First-principles data

HSE06 with spin-orbit coupling where it matters, at 300 K run on TiS3 (P21/m) finished: density of states effective mass for electrons mde with the HSE06 hybrid functional = 1.12 m_0
HSE06 with spin-orbit coupling where it matters, at 300 K run on InGe3Te (R-3m), carriers: both finished: density of states effective mass for electrons mde with the HSE06 hybrid functional = 0.13 m_0, hole density-of-states effective mass (HSE06) = 0.51 m_0
HSE06 with spin-orbit coupling where it matters, at 300 K run on rhombohedral Bi2Te3 finished: density of states effective mass for electrons mde with the HSE06 hybrid functional = 0.35 m_0
HSE06 with spin-orbit coupling where it matters, at 300 K run on B3 ZnO finished: density of states effective mass for electrons mde with the HSE06 hybrid functional = 0.25 m_0